crystal & system & method & remark & axial ⁹¹Zr hyperfine coupling b (A∥ = a + 2b) [MHz] \\
\hline
monoclinic zirconium(IV) oxide & nearest-neighbor Mg$_{\mathrm{Zr}}$–N$_{\mathrm{O}}$ pair, charge +2, spin 1/2, on the O site with 3 Zr at a mean 2.09 Å, about C1 symmetry, nucleus: Zr with 7 O at 2.05 to 2.29 Å, 3.09 Å from the atom with the most spin & DD-PBE0 on HSE06 geometries & the isotropic part lacks core polarization & -3.10 \\